## fourth intermediate in the aqueous oxidation of the Cd-Te bond of Cd(OH)(H2O)2-TeH (a cluster model of CdTe) by H2O2, 3 further explicit waters, etchant at 1 mol/L, multistep oxidation; at this point: with the bond whole and a new group other than water on the metal after the oxidant has split
ωB97M-V/SMD//B3LYP-D4 results
Wiberg bond index (WBI) for the Cd-Te bond to the departing group: 0.26
net atomic charge of the cadmium centre from intrinsic atomic orbitals: 1.48 e
q_IAO(leaving Te): 0.62 e